DFT results

| compound | space group | system | theory | largest screened d-shell local moment in the paramagnetic phase [μ_B] | maximum instantaneous local moment of a d shell [μ_B] |
|---|---|---|---|---|---|
| Heusler Co2MnGa | Fm-3m | Si substituting for Mn, 1 in 8 | PBEsol+DMFT | 3.357 | 3.554 |